When YZrZn2 (space group P4/mmm, #123) is calculated with MACE-MPA-0 (machine-learned potential), the bulk modulus is 70 GPa.

We ran SevenNet-l3i5 (machine-learned potential) on In6N3PAs2 (space group P31m) and found that its bulk modulus is 72 GPa.

We ran PET-MAD-S 1.6 (machine-learned potential) on MgPb2SnSe4 (space group C2/m, #12) and found that its bulk modulus is 50 GPa.

We ran PBEsol on Zr3Ti4N7 (space group R-3m) and found that its bulk modulus is 280 GPa.